| crystal | space group | case | functional | remark | result |
|---|---|---|---|---|---|
| zincite (zinc(II) oxide) | - | point defect Sb_Zn, charge +3, atom: O with 1 Sb at 1.93 Å and 3 Zn at 2.08 to 2.16 Å, 1.9 Å from the defect | PBEsol ΔSCF on r2SCAN geometries | such values missed their lab check | O 1s core-electron binding energy shift (ΔCEBE) relative to the pristine lattice 2.12 eV |
| gaseous GeH(NH2)2 | - | name: diamidohydridogermanium | binary-encounter-Bethe (BEB) theory on Hartree-Fock orbitals with an ωB97M-V threshold | not checked against measurements | electron collisional ionisation rate coefficient in a Maxwellian plasma with kT_e = 2 eV 5.1e-16 m³/s; electron collisional ionisation rate coefficient in a Maxwellian plasma with kT_e = 3 eV 2.9e-15 m³/s; electron collisional ionisation rate coefficient in a Maxwellian plasma with kT_e = 5 eV 1.5e-14 m³/s; electron collisional ionisation rate coefficient in a Maxwellian plasma with kT_e = 10 eV 6.8e-14 m³/s |
| a-InGaO (In:Ga = 1:2) | - | O atom (bonded to 3 Ga; 2.50 Å from the defect) at an O vacancy holding two H (charge 0; as two H on metals; the missing O was bonded to 4 Ga; nearest metals Ga at 1.6 Å, Ga at 2.1 Å, Ga at 2.3 Å, Ga at 2.3 Å and Ga at 3.2 Å) | r²SCAN | not checked against measurements; a learned potential made the glass; with the core hole its sign may differ | O 1s XPS binding energy shift (initial-state approximation) referenced to the mean of all O sites in the defect-free film -0.25 eV; O 1s BE shift (initial state only, same atom, defective minus pristine) 0.39 eV |
| Mo(110) (clean surface) | - | reaction Mo(PhEt)2 → C16H19Mo* + H* (by C-H scission; Mo(PhEt)2 = bis(ethylbenzene)molybdenum) at a full inhibitor layer of aniline (bound by aniline → C6H6N* + ½ H2; 2.6 per nm²), 1.54 nm² cell | rev-vdW-DF2//r2SCAN+rVV10 | not checked against measurements; a spectator ligand has slipped on or left its metal; a structure isn't fully relaxed; other bonds change too; the inhibitors move aside, over an unknown barrier | adsorbed-product state energy with respect to the isolated reactants 0.17 eV |
| amorphous Al2O3 | - | reaction Al-O + HBr → Al-Br + H-O of one molecule with one Al-O bond, at one 1.74 Å bond picked as typical, with the attacked Al bonded to 4 O, and the leaving O to 3 Al at angles of 114° and 116° to the bond | r2SCAN+rVV10 | a learned potential made the glass; the attacked bond doesn't fully break | calculated cell bandgap at the Γ point after the reaction 3.94 eV |
| the gas-phase dissociation MnI(CO)4⁺ → MnI(CO)3 + CO⁺ | - | - | ωB97M-V//ωB97X-D3(BJ) | not checked against measurements; far from the other functionals; a ground state's spin is unsure | dissociation energy D_0 7.88 eV |
| wurtzite-structure AlN with 8.33% of its cation sites occupied by Gd | - | (0001) film at -2% biaxial strain, one quasi-random Al44Gd4N48 cell, lowest unconstrained path found for polarization reversal in 48 formula units | r2SCAN+rVV10 | 4f levels left out | V_TS per cation 21.66 Å3; c/a at the transition state 1.671; calculated energy band gap (at the transition state) 3.8 eV |
| gas-phase reaction SiH3(NMe2) + H2O → SiH2(NMe2)(OH) + H2 | - | - | CCSD(T)//PBE0-D3(BJ) | - | ΔH_rxn at 298 K -97.4 kJ/mol |
| W(110) (clean surface) | - | reaction MoOCl4 → MoOCl3* + Cl* at a full inhibitor layer of butanethiol (bound by BuSH → C4H9* + S* + ½ H2; 2.7 per nm²), 1.48 nm² cell | optB88-vdW//r2SCAN+rVV10 | not checked against measurements; the inhibitors move aside, over an unknown barrier | adsorbed-product state energy with respect to the isolated reactants -3.03 eV |
| gas-phase reaction Ga(tBu)3 → Ga(tBu)2 + tBu | - | - | a collision-limit estimate on ωB97M-V//PBE0-D3(BJ) | not checked against measurements | upper limit of log10 k∞ (k∞ in s⁻¹) at 200 °C -6.3; upper limit of log10 k∞ (k∞ in s⁻¹) at 300 °C -1.5; upper limit of log10 k∞ (k∞ in s⁻¹) at 400 °C 1.8 |
| gas-phase silylation Pt(CH3)3Cp + SiH4 → Pt(SiH3)(CH3)3 + CpH | - | - | r2SCAN-D4//ωB97X-D3(BJ) | not checked against measurements | activation enthalpy ΔH‡ at 298 K for the singlet pathway from isolated reactants 107.8 kJ/mol |
| rutile-type TiO2 with 2 Sc and 1 W substituted on the Ti sublattice per 8-formula-unit cell | - | lowest arrangement found, stress-free, space group Imm2 | PBEsol | not checked against measurements | min. optical phonon freq. at Γ (24 atoms/cell, no NAC) 68 cm-1; highest zone-centre optical phonon frequency in the 24-atom cell without LO-TO splitting 872 cm-1 |
| antipolar orthorhombic Pbca ZrO2 with a germanium cation fraction of 6.25% | - | clamped to the polar phase's (111) plane at +3% biaxial strain, in its own lowest orientation, one quasi-random Zr30Ge2O64 cell | r2SCAN+rVV10 | not checked against measurements | E_rel (reference: monoclinic film) 82.7 meV per formula unit |
| rutile GeO2 | P42/mnm | Al on Ge's site, charge -1, atom: Ge with 6 O at 1.85 to 1.91 Å, 2.8 Å from the defect | HSE06 ΔSCF on r2SCAN geometries | such values missed their lab check | Ge 2p core-electron binding energy shift (ΔCEBE) relative to the pristine lattice -0.43 eV |
| bare Rh(111) slab | - | C atom (bonded to O and 2 C, and to Rh of the surface; C-O 1.36 Å, C-C 1.47 to 1.51 Å, C-surface Rh 2.16 Å) of intact adsorbed acetylacetone (enol), coverage 1.01 per nm² | RPBE ΔSCF on r2SCAN+rVV10 geometries | its lab check passed, but had no case like this | binding energy of the C 1s photoemission line (zero at the Fermi level, calibrated using one measured line) 285.17 eV |
| amorphous MoO3 with 4.1 OH per nm² (a model of molybdenum's native oxide) | - | tetrakis(dimethylamido)hafnium adsorbed on a full inhibitor layer of aniline (bound by aniline + OH* → C6H6N* + H2O; 2.7 per nm²), less one molecule per cell,, 1.46 nm² cell, gas at 10 Pa | transition-state theory on rev-vdW-DF2//r2SCAN+rVV10 | not checked against measurements; one patch of a glass that a learned potential made; with estimated vibrations | base-10 logarithm of the equilibrium fractional coverage of the intact adsorbate at 250 °C, without reactions -3.4 |
| bare Si0.5Ge0.5(100), with buckled dimers (p(2×2)) | - | removal of one surface atom as Si(g), 1.23 nm² cell | r2SCAN+rVV10 | not checked against measurements; an upper bound; one random arrangement of the alloy | removal energy at the easiest site found, with any ligands taken from the surface 5.72 eV |
| decomposition of chemisorbed or physisorbed AlClI3 to surface-bound AlI3 and Cl on Al/Ir-terminated IrAl(110) | - | - | harmonic transition-state theory on RPBE//rev-vdW-DF2 | the path may rise further; the barrier may be far too high, as the path may not begin at the reactant's lowest pose; only an estimate, as no saddle converged | log₁₀(k_−1/s⁻¹), reverse step, per site with θ = 1 for each reacting adsorbate, T = 300 °C 2.1 |
| Ge(100)-(2×1):H with one H per dimer atom | - | reaction GeCl4 → GeCl3* + Cl*, 1.28 nm² cell, gas at 10 Pa | transition-state theory on r2SCAN+rVV10 | this method missed its lab check on sticking probabilities; from a constrained structure, not a true saddle; with estimated vibrations | activation energy of the reaction from the adsorbed state, from the local Arrhenius slope at 250 °C 1.07 eV; base-10 logarithm of the Arrhenius A factor for reaction from the adsorbed precursor state in s⁻¹ at 250 °C 12.4; log10 of the rate constant from the adsorbed state in s⁻¹ at 250 °C 2.1; log10(k_−1/s⁻¹) for the reverse step at 250 °C -1.0; log10 of the site-normalised forward rate (s⁻¹) at 250 °C, reverse step neglected -6.9 |
| amorphous InGaZnO4 quenched at 270 K/ps | - | In atom (bonded to 4 O; 3.51 Å from the defect) at an O vacancy holding one H (charge +1; as H on metal; the missing O was bonded to 2 In, 1 Ga and 1 Zn; nearest metals In at 2.0 Å, Zn at 2.2 Å, In at 2.8 Å, Ga at 3.3 Å and Ga at 3.5 Å) | r²SCAN | such values missed their lab check, which had only other elements; a learned potential made the glass; includes a lasting rearrangement of the glass | ¹¹⁵In quadrupolar coupling constant C_Q -156 MHz; electric field gradient asymmetry parameter 0.66 |
| alpha-silicon nitride | - | point defect Ga_Si, on the 6c site with 4 N neighbours at a mean 1.73 Å | HSE06 | the host's gap may be too narrow; not checked against measurements | (0/-) CTL above the VBM 0.77 eV; (0/-) CTL below the CBM 5.36 eV |
| gas-phase reaction Cu2I2 → 2 CuI | - | - | r2SCAN+rVV10//PBE0-D3(BJ) | not checked against measurements | 298 K dissociation enthalpy 250.9 kJ/mol |
| transformation of H2O2 plus In(OH)2(NH2)(H2O) into In(OH)2(ONH2)(H2O) plus H2O under aqueous conditions | - | undissociated molecules at 1 mol/L in pure water, no explicit solvent | r2SCAN-D4/SMD//B3LYP-D4 | checked against only a few measurements | Δ_rG(25 °C) -71.7 kJ/mol |
| gas-phase reaction Si(CH3)3(OCH3) + SiH3NHSiH3 → Si(CH3)3(N(SiH3)2) + CH3OH | - | second reactant: a molecular model of an imide bridge; surface modeled: silicon nitride | PW6B95-D3(BJ)//ωB97X-D3(BJ) | not checked against measurements | activation enthalpy ΔH‡ at 298 K for the singlet pathway from isolated reactants 153.4 kJ/mol |
| amorphous In-Ga-Zn oxide (In:Ga:Zn = 2:1:1) | - | O atom (neighbours Zn at 2.00 Å (which has 3 O), In at 2.06 Å (5 O), In at 2.11 Å (5 O); 2.92 Å from the defect) at an O vacancy (charge 0; the missing O was bonded to 3 In and 1 Zn; nearest metals Zn at 1.8 Å, In at 1.9 Å, In at 2.1 Å, In at 2.2 Å and In at 3.6 Å) | LAK on r2SCAN geometries | such values missed their lab check; a learned potential made the glass; includes a lasting rearrangement of the glass | NQCC C_Q for ¹⁷O 3.06 MHz; electric field gradient asymmetry parameter 0.43 |
| amorphous In-Zn oxide (In:Zn = 1:2) | - | O atom (bonded to 1 In and 3 Zn at 1.95 to 2.32 Å), defect-free, quenched sample 1 | LAK on r2SCAN geometries | such values missed their lab check; a learned potential made the glass | NQCC C_Q for ¹⁷O -1.86 MHz |
| adsorbed AlH2(Me-amd) on iridium (111) | - | Me-amd: N,N'-dimethylacetamidinate | rev-vdW-DF2 | this method missed its lab check on binding energies; a bond is so stretched that an adsorbate may be little more than its pieces | harmonic Gibbs free energy of adsorption at 10 Pa and 200 °C -2.78 eV; harmonic Gibbs free energy of adsorption at 10 Pa and 300 °C -2.51 eV; harmonic Gibbs free energy of adsorption at 10 Pa and 400 °C -2.24 eV |
| (La, Nb) co-doped monoclinic HfO2 (P21/c) with 6.25% La and 6.25% Nb on the cation sites | - | clamped to the polar phase's (001) plane at -2% biaxial strain, in its own lowest orientation, one quasi-random Hf28La2Nb2O64 cell | LDA | not checked against measurements | mean static k value at fixed strain 18.4; static permittivity normal to the film at fixed strain, with its long axis along the film's normal and its twofold axis in the film's plane 15.4; average high-frequency dielectric constant ε_∞ 5.16; lowest principal clamped static permittivity ε^S 15.2; middle principal static relative permittivity at fixed strain 19.2; largest eigenvalue of the static dielectric tensor at fixed strain 20.7 |
| beta-Ga2O3 | C2/m | C on O's site next to N on O's site, charge +3, on the O site with 3 Ga at 1.84 to 1.94 Å | r²SCAN | such values missed their lab check, which had only other elements | defect-induced change in the 2p binding energy of one gallium atom 3.6 Å from the center of the defect (initial-state model, relative to the perfect crystal) 1.40 eV; defect-induced change in the 2p binding energy of one gallium atom 4.6 Å from the center of the defect (initial-state model, relative to the perfect crystal) 1.36 eV |
| antipolar orthorhombic (Pbca) HfO2 with Y on 12.5% of the cation sites, Ge on 6.25% of the cation sites and compensating vacancies on 3.12% of the O sites | - | stress-free, one quasi-random Hf26Y4Ge2O62 cell | PBEsol | not checked against measurements | energy relative to the polar orthorhombic Pca2_1 phase -1.8 meV per formula unit |
| vitreous ZrSiO4 | - | reaction Si-O + H2O → Si-OH + H-O of one molecule with one Si-O bond, at one 1.62 Å bond picked for a low product, with the attacked Si bonded to 4 O, and the leaving O to 1 Si and 2 Zr at angles of 90° and 171° to the bond | transition-state theory on r2SCAN+rVV10 | not checked against measurements; a learned potential made the glass; other bonds change too; the search is unsure in glasses with a metal; the attacked bond doesn't fully break; a higher saddle may lie on the way; no tunnelling or back reaction | log10 of the number of reactions per bond per second at 400 °C when equilibrated with the gas at 1 bar 3.0; log10 of the number of reactions per bond per second at 900 °C when equilibrated with the gas at 1 bar 3.9 |
| CoSi2 (cobalt disilicide) | Fm-3m | freestanding 4.91-nm-thick (111)-oriented thin film, 48 atomic layers, both faces Si-terminated and cut 0.77 Å above the next Co layer, 300 K, current along [10-1] | RPBE on rescaled r2SCAN geometries | not checked against measurements | ballistic conductance per unit width at E − E_F = -0.2 eV 51.7 G₀/nm; ballistic conductance per unit width at E − E_F = -0.1 eV 49.0 G₀/nm; ballistic conductance per unit width at E − E_F = +0.1 eV 43.9 G₀/nm; ballistic conductance per unit width at E − E_F = +0.2 eV 41.2 G₀/nm |